First-principles data

r2SCAN with semicore states run on low-density amorphous InGaZnO4 (5.24 g/cm³), O atom (bonded to 3 In and 1 Ga at 1.91 to 2.23 Å), undefected host, quenched structure no. 8 (remark: such values missed their lab check; a learned potential made the glass) finished: quadrupole coupling C_Q of ¹⁷O = -1.81 MHz
rev-vdW-DF2 with spin-orbit coupling run on monolayer H-MoTe2 on a polar monolayer of α-In2Se3-type Ga2S3, 1×1 on 1×1 cells, the polar layer strained to fit, the polar layer's dipole towards H-MoTe2, which lies on its fourfold side (remark: not checked against measurements) finished: valence band offset (H-MoTe2's edge minus the polar layer's) = 0.340 eV, valence band edge of H-MoTe2 relative to the vacuum below the polar layer = -6.432 eV, conduction band offset (H-MoTe2's edge minus the polar layer's) = -0.242 eV, conduction band edge of H-MoTe2 relative to the vacuum below the polar layer = -5.409 eV
r2SCAN+rVV10 run on wurtzite AlN with Mg on 16.7% of the cation sites and Ti on 16.7% of the cation sites, (0001) film at +1% biaxial strain, one quasi-random Al32Mg8Ti8N48 cell, single domain finished: clamped-ion piezoelectric constant e33 = -0.49 C/m², internal-strain part of the piezoelectric constant e33 = 2.72 C/m², clamped-ion elastic constant C33 = 382 GPa
DD-PBE0 on HSE06 geometries run on monoclinic HfO2 (space group P21/c), C on O's site next to F on O's site, charge +2, spin 1/2, on the O site with 3 Hf at a mean 2.08 Å and the O site with 3 Hf at a mean 2.08 Å, about C1 symmetry, nucleus: O with 3 Hf at 2.05 to 2.13 Å, 2.77 Å from the atom with the most spin (remark: the sign means little, as η is near 1) finished: quadrupole coupling eQVzz/h of ¹⁷O = 0.71 MHz
HSE06 run on wurtzite gallium mononitride (space group P63mc), W substitutional on Ga (W_Ga), ground-state structure at each charge state q (remark: not checked against measurements) finished: relaxation volume (charge +3, Fermi level at the valence band top) = 8.6 Å³, relaxation volume (charge +3, Fermi level at the conduction band bottom) = 26.9 Å³, slope of the formation energy with tensile biaxial strain in the (001) plane (charge +3, Fermi level at the valence band top) = -261 meV/%, slope of the formation energy with tensile strain under uniaxial stress along [100] (charge +3, Fermi level at the valence band top) = -89 meV/%
DD-RSH-CAM run on GeAsSe (space group Pnna), H interstitial (H_i) finished: distance from the H atom to its nearest neighbour, As (charge +1) = 1.51 Å, distance from the H atom to its nearest neighbour, As (charge -1) = 1.56 Å
PBEsol run on Al-site W at the [1-10] symmetric tilt Σ3 (111) grain boundary in CsCl-type IrAl, Γ = 1/0.62 atoms/nm² (remark: not checked against measurements) finished: segregation energy from a substitutional site in bulk IrAl (negative if bound) (most stable site) = -2.77 eV
r2SCAN run on interstitial H at the coincidence interface of tetragonal MoSi2(110) with Ti(0001), one solute atom per 0.71 nm², matched at 4:9 surface cells, rotated by 0.1°, Ti strained by 2.8% and 2.5% (remark: not checked against measurements; an idealized interface, with no sites tried inside the Ti) finished: segregation energy from an interstitial site in bulk MoSi2 (negative if bound) (most stable site) = -1.94 eV
HSE06 run on Al on Ga's site with added F near the interface of amorphous Al2O3 on amorphous InGaZnO4, 2.2 Å into the amorphous InGaZnO4 from interface 1 (remark: one site in one model; this method missed its lab check) finished: isotropic O-17 hyperfine coupling of the atom with the most spin (charge state 0) = -44.4 MHz
r2SCAN+rVV10//rev-vdW-DF2 run on Mo((CH3)3CN)2(CH3NCH2)(N(CH3)2) adsorbed on Mo(110) precovered with 4.6 CN per nm², 1.75 nm² cell (remark: the same calculation in rev-vdW-DF2 missed its lab check on clean surfaces; the layer rearranges into a higher form than its reference, and a lower one may exist) finished: formation energy (against Mo(s), CH4(g), NH3(g) and H2(g)) = 9.43 eV, change in adsorption energy from the clean surface (positive if weaker) = 2.86 eV
r2SCAN+rVV10 run on bare Rh(111) slab, N atom (bonded to 2 C and Si, and to Rh of the surface) of intact adsorbed SiMe3(NMe2), at a coverage of 1.01/nm² finished: bond length N-C = 1.48 Å, bond length N-Si = 1.83 Å, bond length N-Rh (to the surface) = 2.25 Å, height above the adsorbate-free surface's top heavy atom = 2.4 Å
LC-ωPBE-D3(BJ)/SMD//B3LYP-D4 run on the aqueous cleavage of the B-N bond of B(OH)2-NHBH2 (a cluster model of boron nitride) by water (helped by H3PO4), 3 further explicit waters, etchant at 1 mol/L, associative path (remark: this method missed its lab check; the change with temperature is unreliable) finished: log10 of the Eyring rate per bond in s⁻¹ (80 °C, 1 mol/L of etchant) = 0.3, log10 of the Eyring rate per bond in s⁻¹ (160 °C, 1 mol/L of etchant) = 0.8
r2SCAN+rVV10 run on a-SiOCN (11 at.% H, Si40O40N18C10H14 supercell), reaction Si-N + NH3 → Si-NH2 + H-N of one molecule with one Si-N bond, at one 1.8 Å bond picked for a low transition state, with the attacked Si bonded to 1 O, 2 N and 1 C, and the leaving N to 3 Si at angles of 111° and 131° to the bond, before the molecule comes (remark: the glass is a bond-switching model) finished: Bader charge of the attacked Si = 3.03 e, Bader charge of the leaving N = -2.29 e
transition-state theory on r2SCAN+rVV10 run on bare W(110), reaction Mo(PhEt)2 → C16H19Mo* + H* (by C-H scission; Mo(PhEt)2 = bis(ethylbenzene)molybdenum) at a full inhibitor layer of trimethoxy(propyl)silane (bound by Si(nPr)(OMe)3 → SiC5H13O2* + CH2O* + ½ H2; 2.0 per nm²), less one molecule per cell,, 1.48 nm² cell, gas at 10 Pa (remark: not checked against measurements; from a constrained structure, not a true saddle; the reference layer relaxed to a lower form; with estimated vibrations) finished: log10 of the reverse rate constant in s⁻¹ (250 °C) = 7.2, log10 of the reaction probability per collision (250 °C) = 0.0
r2SCAN + T-matrix and Boltzmann transport run on alpha-gallium sesquioxide, Al substitutional on Ga (Al_Ga), neutral point defects, number density 1·10²⁰ cm⁻³ (remark: this method missed its lab check) finished: mean phonon-defect scattering rate (1.5 THz) = 0.11 ns⁻¹, mean phonon-defect scattering rate (2 THz) = 0.38 ns⁻¹, mean phonon-defect scattering rate (3 THz) = 2.6 ns⁻¹, mean phonon-defect scattering rate (4 THz) = 15 ns⁻¹, mean phonon-defect scattering rate (6 THz) = 48 ns⁻¹, mean phonon-defect scattering rate (8 THz) = 53 ns⁻¹
ωB97M-V//ωB97X-D3(BJ) run on gas-phase dissociation RuEt⁺ (rearranged) → Ru⁺ + C2H5 (remark: not checked against measurements; an atom's spin-orbit lowering may be too small) finished: dissociation energy at 0 K = 2.49 eV